Relaxed structures from a DFT study of the etch step (*N)2(*NH)SiF + HF(g) + NH3(g) → (*N)(*NH)SiF2 + *NH + NH3(g) (HF breaking the Si-N back bond (to *N), with NH3 as the proton's relay) on β-Si3N4(0001) with 6.0 OH and 6.0 NH per nm²

They can include metastable forms, forms that only their symmetry keeps from distorting, and reference structures, such as a clean host or a free molecule. Many lattices were held, and may come from another functional. Learned potentials proposed many of the starting structures, and made any amorphous part.

A slab (2 F, 39 H, 61 N, 8 O and 45 Si atoms), relaxed in r2SCAN+rVV10 with the first 60 atoms held:
155
Lattice="13.1581 0 0 -6.5791 11.3953 0 0 0 25" pbc="T T F"
H 10.907 0.976 6
H 6.859 1.361 6
H 1.971 1.461 6
H 4.328 4.775 6
H 0.28 5.159 6
H 8.55 5.26 6
H -2.251 8.573 6
H 6.859 8.958 6
H 1.971 9.058 6
H 4.546 1.866 6.36
H -0.657 2.727 6.36
H 9.269 3.005 6.359
H -2.033 5.664 6.36
H 5.922 6.525 6.36
H 2.689 6.803 6.359
H 4.546 9.463 6.36
H -0.657 10.323 6.36
H -3.89 10.602 6.359
N 8.772 0 7.197
Si 10.487 0.212 7.197
Si 7.731 1.379 7.197
Si 1.52 2.207 7.197
N -0.203 2.392 7.197
N 4.609 2.426 7.197
N 8.752 2.779 7.197
N 2.193 3.798 7.197
Si 3.908 4.011 7.197
Si 1.152 5.177 7.197
Si 8.099 6.006 7.197
N -1.97 6.225 7.197
N 6.376 6.191 7.197
N 2.173 6.577 7.197
N -4.386 7.597 7.197
Si -2.672 7.809 7.197
Si 7.731 8.975 7.197
Si 1.52 9.804 7.197
N -0.203 9.989 7.197
N 4.609 10.023 7.197
N -4.406 10.375 7.197
N 4.386 0 8.649
N 10.985 1.02 8.649
N 1.97 1.372 8.649
N 6.783 1.406 8.649
Si 5.059 1.591 8.649
Si -1.152 2.42 8.649
Si 9.251 3.586 8.649
N -2.193 3.799 8.649
N 4.406 4.818 8.649
N 0.203 5.205 8.649
N 8.549 5.171 8.649
Si -1.52 5.389 8.649
Si 5.427 6.218 8.649
Si 2.672 7.384 8.649
N 4.386 7.597 8.649
N -2.173 8.617 8.649
N 1.97 8.969 8.649
N 6.782 9.003 8.649
Si 5.059 9.188 8.649
Si -1.152 10.017 8.649
Si -3.908 11.183 8.649
N 8.773 0.007 10.11
Si 10.492 0.197 10.095
Si 7.739 1.393 10.098
Si 1.511 2.212 10.091
N -0.216 2.395 10.099
N 4.613 2.408 10.1
N 8.768 2.791 10.098
N 2.196 3.801 10.122
Si 3.918 3.997 10.099
Si 1.161 5.189 10.091
Si 8.082 6.007 10.097
N -1.967 6.208 10.101
N 6.355 6.19 10.102
N 2.179 6.592 10.099
N 8.771 7.594 10.112
Si -2.668 7.8 10.105
Si 7.738 8.983 10.096
Si 1.508 9.813 10.097
N -0.22 9.99 10.102
N 4.618 10.008 10.098
N -4.398 10.388 10.1
N 11.004 0.992 11.546
N 1.964 1.383 11.543
N 6.798 1.436 11.547
N 0.21 5.193 11.534
N 8.523 5.171 11.546
N 1.984 9.002 11.54
N 6.795 9.001 11.542
Si 5.079 1.581 11.562
Si -1.164 2.401 11.558
Si 9.242 3.601 11.562
N 4.413 4.793 11.553
Si -1.508 5.386 11.561
Si 5.409 6.207 11.565
Si 2.657 7.416 11.557
N -2.175 8.593 11.559
Si 5.078 9.181 11.56
Si -1.158 9.992 11.577
Si -3.909 11.189 11.567
N 10.966 3.794 11.67
N 4.381 7.597 11.659
N -2.191 11.392 11.663
N 2.133 6.532 12.919
N -0.138 9.992 12.943
N -4.437 10.331 12.941
Si 10.473 0.221 13.011
Si 7.727 1.353 13.014
Si 1.538 2.225 12.974
N -0.16 2.403 12.974
N 4.558 2.453 12.959
N 8.755 2.736 12.969
Si 3.887 4.035 13.021
Si 1.153 5.16 12.981
Si 8.112 6.014 13.011
N -1.996 6.241 12.986
N 6.404 6.207 12.977
Si -2.681 7.832 13.042
Si 7.734 8.951 13.008
Si 1.55 9.817 13.014
N 4.573 10.041 12.969
N 8.783 0.013 13.117
N 8.771 7.588 13.123
N 2.186 3.798 13.158
H 9.534 2.626 13.62
H -0.463 3.132 13.62
H -2.515 5.619 13.611
H 6.112 6.943 13.623
H 4.13 9.418 13.645
H 4.181 1.82 13.661
H 2.629 6.803 13.759
H -0.576 10.399 13.763
H -3.884 10.505 13.775
H -0.593 5.751 14.138
H 11.865 1.381 14.225
H 8.467 4.217 14.194
H 5.258 5.212 14.234
O 10.941 1.09 14.316
O 6.77 1.348 14.336
F 2.033 1.396 14.251
H 6.074 2.019 14.275
O 4.355 4.864 14.35
O 0.152 5.124 14.294
O 8.64 5.171 14.309
O 6.754 8.897 14.317
O 2.087 8.997 14.318
H 6.051 9.565 14.252
O -2.251 8.658 14.368
H -1.393 8.463 14.795
H 1.34 8.643 14.862
F 0.063 8.09 15.656
H 0.933 5.474 15.988
H 0.624 7.19 16.218
N 1.21 6.213 16.647
H 2.219 6.323 16.61
H 0.941 5.965 17.592

A slab (2 F, 39 H, 61 N, 8 O and 45 Si atoms), relaxed in r2SCAN+rVV10 with the first 60 atoms held:
155
Lattice="13.1581 0 0 -6.5791 11.3953 0 0 0 25" pbc="T T F"
H 10.907 0.976 6
H 6.859 1.361 6
H 1.971 1.461 6
H 4.328 4.775 6
H 0.28 5.159 6
H 8.55 5.26 6
H -2.251 8.573 6
H 6.859 8.958 6
H 1.971 9.058 6
H 4.546 1.866 6.36
H -0.657 2.727 6.36
H 9.269 3.005 6.359
H -2.033 5.664 6.36
H 5.922 6.525 6.36
H 2.689 6.803 6.359
H 4.546 9.463 6.36
H -0.657 10.323 6.36
H -3.89 10.602 6.359
N 8.772 0 7.197
Si 10.487 0.212 7.197
Si 7.731 1.379 7.197
Si 1.52 2.207 7.197
N -0.203 2.392 7.197
N 4.609 2.426 7.197
N 8.752 2.779 7.197
N 2.193 3.798 7.197
Si 3.908 4.011 7.197
Si 1.152 5.177 7.197
Si 8.099 6.006 7.197
N -1.97 6.225 7.197
N 6.376 6.191 7.197
N 2.173 6.577 7.197
N -4.386 7.597 7.197
Si -2.672 7.809 7.197
Si 7.731 8.975 7.197
Si 1.52 9.804 7.197
N -0.203 9.989 7.197
N 4.609 10.023 7.197
N -4.406 10.375 7.197
N 4.386 0 8.649
N 10.985 1.02 8.649
N 1.97 1.372 8.649
N 6.783 1.406 8.649
Si 5.059 1.591 8.649
Si -1.152 2.42 8.649
Si 9.251 3.586 8.649
N -2.193 3.799 8.649
N 4.406 4.818 8.649
N 0.203 5.205 8.649
N 8.549 5.171 8.649
Si -1.52 5.389 8.649
Si 5.427 6.218 8.649
Si 2.672 7.384 8.649
N 4.386 7.597 8.649
N -2.173 8.617 8.649
N 1.97 8.969 8.649
N 6.782 9.003 8.649
Si 5.059 9.188 8.649
Si -1.152 10.017 8.649
Si -3.908 11.183 8.649
N 8.773 0.007 10.11
Si 10.492 0.2 10.096
Si 7.741 1.393 10.098
Si 1.509 2.213 10.089
N -0.217 2.393 10.1
N 4.616 2.407 10.099
N 8.767 2.794 10.1
N 2.199 3.799 10.118
Si 3.918 3.994 10.093
Si 1.16 5.184 10.095
Si 8.081 6.003 10.101
N -1.961 6.213 10.1
N 6.356 6.191 10.1
N 2.178 6.589 10.099
N 8.768 7.591 10.12
Si -2.672 7.799 10.1
Si 7.735 8.98 10.096
Si 1.51 9.812 10.1
N -0.22 9.99 10.105
N 4.616 10.01 10.096
N -4.405 10.389 10.097
N 11.002 0.993 11.548
N 1.962 1.386 11.543
N 6.799 1.425 11.548
N 4.421 4.793 11.545
N 0.216 5.172 11.541
N -2.211 8.619 11.548
N 1.987 9.002 11.544
N 6.787 8.995 11.538
Si 5.082 1.575 11.558
Si -1.167 2.406 11.56
Si 9.245 3.602 11.568
N 8.51 5.166 11.554
Si -1.502 5.393 11.566
Si 5.41 6.213 11.56
Si 2.653 7.415 11.556
Si 5.07 9.182 11.556
Si -1.162 9.994 11.574
Si -3.916 11.191 11.56
N -2.19 3.798 11.667
N 4.378 7.596 11.656
N -2.197 11.392 11.66
N -2.008 6.285 12.927
N 2.134 6.533 12.922
N -0.15 9.954 12.942
N -4.465 10.345 12.935
Si 10.465 0.216 13.01
Si 7.726 1.342 13.019
Si 1.537 2.233 12.97
N -0.16 2.412 12.978
N 4.562 2.447 12.954
N 8.757 2.724 12.966
Si 3.889 4.024 12.994
Si 1.138 5.169 13.004
Si 8.112 6.003 13.025
N 6.392 6.208 12.984
Si -2.709 7.831 13.005
Si 7.714 8.959 13.007
Si 1.535 9.796 13.031
N 4.574 10.038 12.969
N 2.196 3.801 13.148
N 2.195 11.391 13.123
N 8.746 7.592 13.152
H 9.53 2.628 13.626
H -0.479 3.124 13.636
H 6.119 6.974 13.604
H 4.099 9.416 13.626
H 4.183 1.813 13.651
H -2.104 5.71 13.757
H 2.603 6.832 13.768
H -0.639 10.134 13.813
H -3.923 10.545 13.768
H 5.288 5.248 14.139
H 11.86 1.372 14.223
H 8.446 4.21 14.219
H 6.014 9.565 14.228
O 10.937 1.082 14.316
F 2.032 1.41 14.257
O 6.771 1.363 14.342
H 6.077 2.035 14.26
O 4.406 4.847 14.324
O 0.19 5.108 14.337
O 8.59 5.166 14.34
O -2.227 8.707 14.316
O 6.737 8.918 14.321
O 2.111 9.02 14.337
H 0.185 5.96 14.833
H 1.583 8.352 14.838
H -2.729 8.505 15.111
H 3.261 5.211 15.695
F 0.99 7.142 15.754
H 1.788 6.253 16.098
H 1.879 4.489 16.23
N 2.467 5.31 16.351
H 2.816 5.336 17.303

A slab (2 F, 39 H, 61 N, 8 O and 45 Si atoms), relaxed in r2SCAN+rVV10 with the first 60 atoms held:
155
Lattice="13.1581 0 0 -6.5791 11.3953 0 0 0 25" pbc="T T F"
H 10.907 0.976 6
H 6.859 1.361 6
H 1.971 1.461 6
H 4.328 4.775 6
H 0.28 5.159 6
H 8.55 5.26 6
H -2.251 8.573 6
H 6.859 8.958 6
H 1.971 9.058 6
H 4.546 1.866 6.36
H -0.657 2.727 6.36
H 9.269 3.005 6.359
H -2.033 5.664 6.36
H 5.922 6.525 6.36
H 2.689 6.803 6.359
H 4.546 9.463 6.36
H -0.657 10.323 6.36
H -3.89 10.602 6.359
N 8.772 0 7.197
Si 10.487 0.212 7.197
Si 7.731 1.379 7.197
Si 1.52 2.207 7.197
N -0.203 2.392 7.197
N 4.609 2.426 7.197
N 8.752 2.779 7.197
N 2.193 3.798 7.197
Si 3.908 4.011 7.197
Si 1.152 5.177 7.197
Si 8.099 6.006 7.197
N -1.97 6.225 7.197
N 6.376 6.191 7.197
N 2.173 6.577 7.197
N -4.386 7.597 7.197
Si -2.672 7.809 7.197
Si 7.731 8.975 7.197
Si 1.52 9.804 7.197
N -0.203 9.989 7.197
N 4.609 10.023 7.197
N -4.406 10.375 7.197
N 4.386 0 8.649
N 10.985 1.02 8.649
N 1.97 1.372 8.649
N 6.783 1.406 8.649
Si 5.059 1.591 8.649
Si -1.152 2.42 8.649
Si 9.251 3.586 8.649
N -2.193 3.799 8.649
N 4.406 4.818 8.649
N 0.203 5.205 8.649
N 8.549 5.171 8.649
Si -1.52 5.389 8.649
Si 5.427 6.218 8.649
Si 2.672 7.384 8.649
N 4.386 7.597 8.649
N -2.173 8.617 8.649
N 1.97 8.969 8.649
N 6.782 9.003 8.649
Si 5.059 9.188 8.649
Si -1.152 10.017 8.649
Si -3.908 11.183 8.649
N 8.772 0.006 10.111
Si 10.492 0.199 10.096
Si 7.742 1.394 10.096
Si 1.51 2.211 10.09
N -0.216 2.391 10.1
N 4.615 2.409 10.099
N 8.768 2.794 10.101
N 2.2 3.798 10.116
Si 3.918 3.996 10.094
Si 1.16 5.182 10.094
Si 8.083 6.006 10.101
N -1.961 6.21 10.099
N 6.356 6.195 10.1
N 2.178 6.589 10.099
N 8.771 7.593 10.114
Si -2.668 7.798 10.1
Si 7.738 8.982 10.097
Si 1.505 9.812 10.1
N -0.223 9.992 10.105
N 4.614 10.009 10.096
N -4.4 10.39 10.1
N 11 0.994 11.547
N 1.964 1.384 11.544
N 6.8 1.432 11.546
N 4.421 4.797 11.546
N 0.216 5.168 11.538
N -2.192 8.608 11.547
N 1.962 8.994 11.548
N 6.79 9.002 11.54
Si 5.082 1.581 11.557
Si -1.167 2.405 11.56
Si 9.245 3.608 11.567
N 8.511 5.17 11.553
Si -1.502 5.391 11.565
Si 5.411 6.217 11.561
Si 2.652 7.413 11.556
Si 5.074 9.184 11.557
Si -1.166 9.992 11.576
Si -3.913 11.189 11.568
N 4.388 0 11.671
N -2.191 3.796 11.665
N 4.376 7.6 11.655
N -2.001 6.278 12.929
N 2.128 6.532 12.921
N -4.45 10.341 12.944
Si 10.466 0.219 13.009
Si 7.734 1.356 13.009
Si 1.536 2.23 12.971
N -0.161 2.408 12.978
N 4.565 2.453 12.957
N 8.757 2.735 12.97
Si 3.886 4.03 12.995
Si 1.136 5.164 13
Si 8.115 6.011 13.026
N 6.394 6.212 12.983
Si -2.703 7.826 13.02
Si 7.721 8.96 13.012
Si 1.541 9.805 13.029
N -0.159 9.988 12.973
N 4.568 10.041 12.965
N 8.773 0.005 13.121
N 2.194 3.798 13.142
N 8.753 7.597 13.138
H 4.162 1.819 13.643
H 9.529 2.641 13.632
H -0.48 3.119 13.638
H 6.123 6.978 13.605
H 4.109 9.419 13.631
H -0.51 10.63 13.683
H -2.123 5.703 13.756
H 2.565 6.864 13.771
H -3.884 10.496 13.772
H 11.857 1.367 14.239
H 6.056 2.001 14.245
H 8.434 4.219 14.225
H 5.274 5.257 14.152
H 6.024 9.569 14.239
O 10.931 1.084 14.318
O 6.756 1.332 14.32
F 2.035 1.412 14.257
O 4.39 4.858 14.329
O 0.198 5.096 14.34
O 8.591 5.172 14.339
O 6.733 8.908 14.316
O 2.119 9.019 14.327
O -2.266 8.647 14.36
H -1.312 8.783 14.432
H 0.123 5.967 14.795
H 1.56 8.372 14.833
H 3.201 5.33 15.647
F 0.859 7.232 15.662
H 1.729 6.347 16.041
H 1.838 4.623 16.252
N 2.418 5.457 16.313
H 2.785 5.545 17.255
